Computed values

We ran MACE-MPA-0 (machine-learned potential) on the (010) surface of InGa2P3 (Imm2) (11.8 Å film) and found that its surface energy γ is 0.6 J m⁻².